Simulation summary

diffusion of the interstitial H along the Σ5 (310)[001] symmetric tilt grain boundary in CsCl-type RuAl
functional: RPBE
remark: not checked against measurements
defect segregation energy with respect to bulk RuAl (negative = bound): -0.46 eV